r²SCAN predicts that an ordered alloy formed by replacing 1 out of every 8 N atoms with S in N1 Ti1 (Fm-3m) (neutral Ti8N7S cell of symmetry Fm-3m, in tension along [100], other stresses relaxed) has a transverse strain along [010] at 1% tensile strain of -0.2 %, a transverse strain along [010] at 2.5% tensile strain of -0.4 %, a transverse strain along [010] at 5% tensile strain of -0.7 %, a transverse strain along [010] at 7.5% tensile strain of -1.1 %, a transverse strain along [010] at 10% tensile strain of -1.5 % and a transverse strain along [010] at 12.5% tensile strain of -1.8 %.
r²SCAN gives cubic Ru (Fm-3m) (tensile axis [100], superimposed isotropic tension held at 2 GPa, remaining stresses relaxed, with the hydrostatically expanded crystal as the stress and strain reference) (remark: past the first instability in r2SCAN) a transverse strain along [010] at 7.5% tensile strain of -2.0 %, a transverse strain along [010] at 10% tensile strain of -2.6 %, a transverse strain along [010] at 12.5% tensile strain of -3.1 %, a transverse strain along [010] at 15% tensile strain of -3.5 %, a transverse strain along [010] at 17.5% tensile strain of -3.9 % and a transverse strain along [010] at 20% tensile strain of -4.4 %.
r²SCAN predicts that an ordered alloy formed by replacing 1 out of every 16 Mo atoms with Cu in Mo (Im-3m) (Mo15Cu cell in Pm-3m, no net charge, uniaxial-stress tension in [100], other stress components zero) has a strain perpendicular to both the pulling direction and [010] at 12.5% axial extension of -3.7 %, a strain perpendicular to both the pulling direction and [010] at 13.8% axial extension of -4.2 % and a strain perpendicular to both the pulling direction and [010] at 15% axial extension of -4.7 %.
r²SCAN predicts that cubic Pd (Fm-3m) (tensile axis ∥ [100], all other σij = 0) (remark: a lower, probably false magnetic state was set aside; past the first instability in r2SCAN) has a transverse strain along [010] at 37.5% tensile strain of -7.0 %, a transverse strain along [010] at 40% tensile strain of -7.2 %, a transverse strain along [010] at 42.5% tensile strain of -7.3 % and a transverse strain along [010] at 45% tensile strain of -7.4 %.
r²SCAN gives an ordered alloy formed by replacing 1 out of every 16 Cu atoms with Mo in Cu (Fm-3m) (neutral Cu15Mo cell of space group Im-3m, uniaxial tension along [110], other stress components relaxed) (remark: run without spin, though a magnetic state lies lower at the highest stress) a strain perpendicular to both the pulling direction and [001] at 1% axial extension of 0.2 %, a strain perpendicular to both the pulling direction and [001] at 2.5% axial extension of 0.5 %, a strain perpendicular to both the pulling direction and [001] at 5% axial extension of 1.2 %, a strain perpendicular to both the pulling direction and [001] at 6.2% axial extension of 1.6 %, a strain perpendicular to both the pulling direction and [001] at 6.9% axial extension of 1.9 % and a strain perpendicular to both the pulling direction and [001] at 7.5% axial extension of 2.2 %.
r²SCAN predicts that cubic C1 Ta1 (Fm-3m) (tensile axis ∥ [100], all other σij = 0) (remark: past the first instability in r2SCAN) has a strain perpendicular to both the pulling direction and [010] at 5% axial extension of -0.7 %.
r²SCAN predicts that cubic Al2 Pt1 (Fm-3m) (cubic fluorite, constant equitriaxial tension of 2 GPa plus stretching along [100], other σ components relaxed, Δσ and Δε taken from the equitriaxial state) (remark: past the first instability in r2SCAN) has a transverse strain along [010] at 40% tensile strain of -10.5 %, a transverse strain along [010] at 42.5% tensile strain of -10.8 %, a transverse strain along [010] at 45% tensile strain of -11.0 %, a transverse strain along [010] at 47.5% tensile strain of -11.3 %, a transverse strain along [010] at 50% tensile strain of -11.5 % and a transverse strain along [010] at 52.5% tensile strain of -11.7 %.